Simulation summary

1. BaSrCuWO6 (space group No. 82): SevenNet-0 (machine-learned potential) (remark: doubtful) mixing enthalpy with respect to I4/m Sr2CuWO6 and I4/m Ba2CuWO6 10.07 meV/atom